H2C2O4-mediated scission of the Zr–O bond of the ZrO₂ cluster model Zr(OH)₃-OZr(OH)₃ in water, 3 further explicit waters, etchant at 1 mol/L, a second alternative to the lowest path found, a path on which the metal first binds the new group | ωB97M-V/C-PCM//B3LYP-D4 (remark: this method missed its lab check; the vibrations don't confirm a saddle; the metal has fewer neighbors than in many solids, so may react far more easily than its film; the metal may hold too few waters; ωB97M-V's barriers on metals are below measured ones; forms with a further bridge, which can be much lower, were left out) | Gibbs free energy barrier at 25 °C (largest rise from the reactants or any preceding minimum) 76.3 kJ mol⁻¹